crystal; method; remark; result
Ir(111) on BaO(001) (rock salt structure); r2SCAN+rVV10; this method failed a lab check: a work of adhesion's change between two substrates; "work of separation 1.09 J/m²; work of adhesion (at most twice the metal's surface energy) 1.09 J/m²; contact angle 129 degrees"
R-3 ZnSnF6(01-12) on Pmc21 ScAlN2(010) [wurtzite (10-10)]; r2SCAN+rVV10; -; "work of separation 0.79 J/m²; shortest distance across 2.08 Å; interface dipole 1.94 eV"
bcc tungsten(111) deposited on SrMg(111); r2SCAN+rVV10; -; "work of separation 2.70 J/m²; shortest distance across 2.66 Å; contact potential 1.28 eV"
lanthanum bismuthide (100) deposited on AlInP2(112) [zincblende (110)]; r2SCAN+rVV10; this method failed a lab check: work of separation; work of separation 0.77 J/m²
Pm-3n Nb3Sn(100) on P21/c Ca3WO6(010); r2SCAN+rVV10; this method failed a lab check: work of separation; work of separation 1.94 J/m²
scandium trialuminide (100) deposited on silicon carbide (110) [F-43m]; r2SCAN+rVV10; this method failed a lab check: work of separation; work of separation 2.77 J/m²
palladium diarsenide (111) deposited on SnSb2Te4(0001); r2SCAN+rVV10; this method failed a lab check: work of separation; work of separation 0.81 J/m²
Al(001) on PtCoO2(01−12) (delafossite structure); r2SCAN+rVV10; this method failed its lab check; "work of separation 2.87 J/m²; work of adhesion (at most twice the metal's surface energy) 2.39 J/m²; contact angle 0 degrees"
beryllium selenide (110) deposited on InSbS3(001); r2SCAN+rVV10; -; "work of separation 0.17 J/m²; shortest distance across 3.32 Å; interface dipole -0.05 eV"
F-43m GaP(110) on Fm-3m PbS(100); r2SCAN+rVV10; -; "work of separation 0.43 J/m²; shortest distance across 2.33 Å; interface dipole 0.96 eV"
Nb3Se4(10-10) deposited on Sr2PdO3(001); r2SCAN+rVV10; this method failed a lab check: work of separation; work of separation 1.49 J/m²
tin(100) deposited on copper diselenide (010); r2SCAN+rVV10; -; "work of separation 0.71 J/m²; shortest distance across 2.76 Å; contact potential -1.15 eV"